[r²SCAN] NiSc4BN4 (P4/nmm): shear modulus G = 146 GPa, Young's modulus = 356 GPa
[r²SCAN] hexagonal KLaSi (No. 194): volume per atom = 29.0 A^3/atom
[r²SCAN] tetragonal La2Ru3Si3 (No. 129): mass density = 7.19 g/cm3, ΔE vs. competing phases = 3 meV atom⁻¹, atomisation energy per atom = 6.00 eV per atom, density of states at the Fermi energy = 0.50 per eV per atom
[r²SCAN] rhombohedral Mg2AlNbO6 (No. 155): mass density = 4.31 g/cm3, ΔE vs. competing phases = 78 meV atom⁻¹, atomisation energy per atom = 6.06 eV per atom
[r²SCAN] beta-Rh2O3: volume per atom = 10.4 A^3/atom
[r²SCAN] hexagonal LuYMn2Co8 (No. 191): volume per atom = 14.1 A^3/atom
[r²SCAN] triclinic TlPdSb2O8 (No. 2): formation enthalpy = -1.14 eV per atom
[HSE] monoclinic ordered Cs1.5Rb0.5Te3 (No. 6): calculated smallest direct gap = 1.65 eV
[r²SCAN] KLi4Br5 (Cc): magnetic moment per atom = 0.00 μB per atom
[r²SCAN+D4] orthorhombic BiTeBr (No. 62): magnetic moment per atom = 0.00 μB per atom
[GGA-PBE] elpasolite Rb2KScF6 (No. 225): formation enthalpy = -3.29 eV per atom
[r²SCAN+D4] tetragonal LuOCl (No. 129): magnetic moment per atom = 0.00 μB per atom